{"formula": "Pb3Zn3S2Se4", "sg": "P4mm", "xc": "PET-MAD-S 1.6 (machine-learned potential)", "volume [Å3/atom]": 24}
{"formula": "InGaSe2", "case": "2D form", "xc": "PBE", "remark": "doubtful", "electron affinity (EA) [eV]": 4.4}
{"formula": "Ge4AlInN2", "sg": "P-6m2", "xc": "PET-OMAD-S (machine-learned potential)", "formation energy [eV atom⁻¹]": 0.2}
{"formula": "monoclinic YGa2AlN4", "sg": "Pm", "xc": "PET-OMAD-S+D3(BJ) (machine-learned potential)", "remark": "without LO-TO splitting", "highest-frequency Γ mode without LO–TO splitting [cm-1]": 801}
{"formula": "BN", "case": "sheet", "xc": "PBE0@PBE", "calculated band gap E_g [eV]": 6.3}
{"formula": "PbSnSeTe", "sg": "R3m", "xc": "PBEsol", "unit-cell parameter a [angstrom]": 4.380, "unit cell dimension c [angstrom]": 21.45, "density ρ [g/cc]": 7.444, "⟨d_NN⟩ [angstrom]": 3.046, "shortest center-to-vertex distance in the Pb coordination polyhedron [angstrom]": 3.076, "distance from Pb to its farthest first-shell neighbor [angstrom]": 3.192}
{"formula": "trigonal W2ZrN3", "sg": "P3m1", "xc": "PET-OMAD-S (machine-learned potential)", "min. optical phonon freq. at Γ (imag. as negative) [cm-1]": 10.68}
{"formula": "fluorite cadmium fluoride", "sg": "Fm-3m", "xc": "MS2", "calculated band gap E_g [eV]": 3.3, "observed": "band gap 8.0 eV (approximate value)"}
{"formula": "rhombohedral Al5N2PAs2", "sg": "R3m", "xc": "PET-OMAD-S (machine-learned potential)", "min. optical phonon freq. at Γ (imag. as negative) [cm-1]": 47.18}
{"formula": "orthorhombic AgCuS (silver copper sulfide)", "sg": "Cmcm", "xc": "PBEsol", "Voigt–Reuss–Hill shear modulus [GPa]": 17.09, "polycrystalline Young's modulus (Hill) [GPa]": 46.31, "VRH Poisson's ratio": 0.355, "polycrystalline longitudinal elastic wave velocity v_l [km/s]": 3.460, "v_t (polycrystal) [km/s]": 1.641, "Debye temperature derived from elastic moduli [K]": 210.8}
{"formula": "TlAg2AsO4", "sg": "I-42m", "xc": "SevenNet-l3i5 (machine-learned potential)", "remark": "without LO-TO splitting", "highest-frequency Γ mode without LO–TO splitting [cm-1]": 707}
{"formula": "tetragonal KLaZr2O6", "sg": "I-42m", "case": "-2.4% biaxial strain in the (001) plane", "xc": "PBEsol", "calculated band gap E_g [eV]": 3.9}